Computed values

With r²SCAN, we obtain for Ba2TiTaS6 (space group R-3m, no. 166) a pressure coefficient of the band gap dE_g/dP of -35.0 meV/GPa, a calculated V(dE_g/dV) of 2.09 eV, a calculated volume deformation potential of the minimum direct band gap of 1.38 eV and a bulk modulus of 59.8 GPa.
Calculations on lawsonite (CaAl2Si2O7(OH)2·H2O) (space group Cmcm, no. 63) with r²SCAN yield a pressure coefficient of the band gap dE_g/dP of 53.2 meV/GPa, a calculated V(dE_g/dV) of -6.93 eV, a calculated volume deformation potential of the minimum direct band gap of -6.93 eV and a bulk modulus of 130 GPa.
With r²SCAN, we obtain for Zr2FePtSb2 (space group I-42d, no. 122) a pressure coefficient of the band gap dE_g/dP of 7.0 meV/GPa, a calculated V(dE_g/dV) of -1.02 eV, a calculated volume deformation potential of the minimum direct band gap of -1.84 eV and a bulk modulus of 146 GPa.
Calculations on SrCrVO5 (space group C2/c, no. 15) with r2SCAN+U yield a pressure coefficient of the band gap dE_g/dP of -21.8 meV/GPa, a calculated V(dE_g/dV) of 2.32 eV, a calculated volume deformation potential of the minimum direct band gap of 1.95 eV, a logarithmic volume derivative of the magnetic moment of 0.20 and a bulk modulus of 106 GPa.
With r²SCAN, we obtain for PdZrF6 (space group Fm-3m, no. 225) a pressure coefficient of the band gap dE_g/dP of -4.3 meV/GPa, a calculated V(dE_g/dV) of 0.35 eV, a calculated volume deformation potential of the minimum direct band gap of 0.34 eV, a logarithmic volume derivative of the magnetic moment of 0.02 and a bulk modulus of 81.9 GPa.
Calculations on Mn3Cr(PO4)6 (space group R3, no. 146) with r2SCAN+U yield a pressure coefficient of the band gap dE_g/dP of 15.6 meV/GPa, a calculated V(dE_g/dV) of -1.17 eV, a calculated volume deformation potential of the minimum direct band gap of -1.22 eV, a logarithmic volume derivative of the magnetic moment of 0.38 and a bulk modulus of 74.9 GPa.
With r2SCAN+rVV10, we obtain for Ca6BiSb3 (space group Cmc21, no. 36) a pressure coefficient of the band gap dE_g/dP of 2.7 meV/GPa, a calculated V(dE_g/dV) of -0.08 eV, a calculated volume deformation potential of the minimum direct band gap of 0.31 eV and a bulk modulus of 30.3 GPa.
With r²SCAN, we obtain for Sc3SnS6 (space group R-3, no. 148) a pressure coefficient of the band gap dE_g/dP of -47.8 meV/GPa, a calculated V(dE_g/dV) of 3.41 eV, a calculated volume deformation potential of the minimum direct band gap of 3.41 eV and a bulk modulus of 71.3 GPa.
With r²SCAN, we obtain for Ag5Al2F12 (space group C2/m, no. 12) a pressure coefficient of the band gap dE_g/dP of 2.6 meV/GPa, a calculated V(dE_g/dV) of -0.14 eV, a calculated volume deformation potential of the minimum direct band gap of -0.31 eV, a logarithmic volume derivative of the magnetic moment of 0.33 and a bulk modulus of 55.1 GPa.
Calculations on C10H12AgF3N2O2 (space group P-1, no. 2) with r2SCAN+rVV10 yield a pressure coefficient of the band gap dE_g/dP of -129 meV/GPa, a calculated V(dE_g/dV) of 2.35 eV, a calculated volume deformation potential of the minimum direct band gap of 2.34 eV and a bulk modulus of 18.3 GPa.
With r²SCAN, we obtain for Y2Be2GeO7 (space group P-421m, no. 113) a pressure coefficient of the band gap dE_g/dP of 29.9 meV/GPa, a calculated V(dE_g/dV) of -4.95 eV, a calculated volume deformation potential of the minimum direct band gap of -4.95 eV and a bulk modulus of 165 GPa.
Calculations on Ag2CdSiTeS3 (space group Cm, no. 8) with r²SCAN yield a pressure coefficient of the band gap dE_g/dP of 37.4 meV/GPa, a calculated V(dE_g/dV) of -1.94 eV, a calculated volume deformation potential of the minimum direct band gap of -2.05 eV and a bulk modulus of 52.0 GPa.